Simulation summary

Mg_Ti in a-Ti35Al15N50, averaged over sites
functional: r²SCAN
remark: not checked against measurements; a learned potential made the glass
E_sub (vs. bulk Mg and bulk Ti): 1.02 eV

Zn_Ti in Ti5Si3(0001) (Si/Ti-terminated, site depth 1.1 Å), structural relaxation displaces zinc from the site
functional: r2SCAN+rVV10 on rescaled rev-vdW-DF2 geometries
remark: the same calculation in rev-vdW-DF2 missed its lab check on pure metals; the slab may have a lower magnetic state
formation energy of substitutional Zn on the Ti site (referenced to the elemental solids): 1.81 eV
energy of segregation from the corresponding site 3.8 Å deep to this site (negative if favorable): 0.15 eV

Ni-substituted hexagonal MoSi2(10-11) (one Mo site, 4.6 Å below the Si-terminated surface)
functional: BEEF-vdW on rescaled rev-vdW-DF2 geometries
remark: the same calculation in rev-vdW-DF2 missed its lab check on pure metals
substitutional defect formation energy E_f (μ_Ni from ferromagnetic bulk Ni, μ_Mo from bulk Mo): 1.67 eV

H in place of one Si atom in the top plane of the Ru/Si-terminated CsCl-type RuSi(110) surface, H sits at the side of the vacancy, whose formation is included
functional: RPBE on rescaled rev-vdW-DF2 geometries
remark: the same calculation in rev-vdW-DF2 missed its lab check on pure metals
E_sub(H_Si), references ½ H2 gas and solid Si: 1.59 eV
energy of segregation from the corresponding site 4.2 Å deep to this site (negative if favorable): -0.21 eV

Pd in place of one Si atom 4.4 Å below the Si-terminated tetragonal WSi2(112) surface
functional: rev-vdW-DF2
remark: this method missed its lab check on pure metals
formation energy of substitutional Pd on the Si site (referenced to the elemental solids): 1.93 eV

Si/Ti-terminated C54-TiSi2(131) with one Ti atom at 0.6 Å depth replaced by Hf, c > b > a cell setting
functional: r2SCAN+rVV10 on rescaled rev-vdW-DF2 geometries
remark: the same calculation in rev-vdW-DF2 missed its lab check on pure metals
formation energy of substitutional Hf on the Ti site (referenced to the elemental solids): 0.30 eV
energy of segregation from the corresponding site 4.6 Å deep to this site (negative if favorable): -0.05 eV

Zr substituting for one Cu atom at a depth of 5.4 Å in Cu(100)
functional: RPBE on rescaled rev-vdW-DF2 geometries
remark: the same calculation in rev-vdW-DF2 missed its lab check on pure metals
formation energy of substitutional Zr on the Cu site (referenced to the elemental solids): 0.29 eV

one magnesium atom replacing a host atom 2.0 Å beneath the (111) face of ferromagnetic nickel
functional: BEEF-vdW on rescaled rev-vdW-DF2 geometries
remark: the same calculation in rev-vdW-DF2 missed its lab check on pure metals
incorporation energy of Mg in place of Ni with respect to crystalline Mg and ferromagnetic crystalline Ni: -0.29 eV
energy of segregation from the corresponding site 4.0 Å deep to this site (negative if favorable): -0.14 eV

Ir substituting for one Si atom in the top layer of the Ni/Si-terminated NiSi(010) surface, shortest axis b, longest axis c
functional: RPBE on rescaled rev-vdW-DF2 geometries
remark: the same calculation in rev-vdW-DF2 missed its lab check on pure metals; a host atom moved far off its site
formation energy of substitutional Ir on the Si site (referenced to the elemental solids): 1.11 eV
energy of segregation from the corresponding site 5.0 Å deep to this site (negative if favorable): -1.08 eV

H in place of one Ir atom 3.5 Å below the Si-terminated IrSi(011) surface, axes b < a < c, H sits at the side of the vacancy, whose formation is included
functional: r2SCAN+rVV10 on rescaled rev-vdW-DF2 geometries
remark: the same calculation in rev-vdW-DF2 missed its lab check on pure metals
E_sub(H_Ir), references ½ H2 gas and solid Ir: 1.64 eV

Hf_Ta in a-Ta50C25N25, averaged over sites
functional: PBEsol on r2SCAN geometries
remark: not checked against measurements; a learned potential made the glass
E_sub (vs. bulk Hf and bulk Ta): -0.51 eV

substitutional Sc on one Al site 1.1 Å below the Al-terminated Al3Ta(110) surface
functional: RPBE on rescaled rev-vdW-DF2 geometries
remark: the same calculation in rev-vdW-DF2 missed its lab check on pure metals
formation energy of substitutional Sc on the Al site (referenced to the elemental solids): 0.56 eV
energy of segregation from the corresponding site 4.0 Å deep to this site (negative if favorable): -0.15 eV

Pt substituting for one Ru atom at a depth of 0.3 Å in Ru(10-11)
functional: r2SCAN+rVV10 on rescaled rev-vdW-DF2 geometries
remark: the same calculation in rev-vdW-DF2 missed its lab check on pure metals
formation energy of substitutional Pt on the Ru site (referenced to the elemental solids): -0.79 eV
energy of segregation from the corresponding site 4.4 Å deep to this site (negative if favorable): -0.76 eV

Zr in place of one Si atom 5.1 Å below the Si-terminated PtSi(011) surface, axes b < a < c
functional: rev-vdW-DF2
remark: this method missed its lab check on pure metals
formation energy of substitutional Zr on the Si site (referenced to the elemental solids): 0.31 eV

Pd in place of one Si atom 4.5 Å below the Si-terminated CoSi2(111) surface
functional: r2SCAN+rVV10 on rescaled rev-vdW-DF2 geometries
remark: the same calculation in rev-vdW-DF2 missed its lab check on pure metals; the thin clean slab is slightly more stable with its upper planes slid
formation energy of substitutional Pd on the Si site (referenced to the elemental solids): 1.02 eV
energy of segregation from the corresponding site 6.1 Å deep to this site (negative if favorable): -0.01 eV

B substituting for Cu in amorphous Cu50Ta50, mean over sites
functional: PBEsol on r2SCAN geometries
remark: not checked against measurements; a learned potential made the glass; only 2 sites gave a value
E_sub (vs. bulk B and bulk Cu): 0.04 eV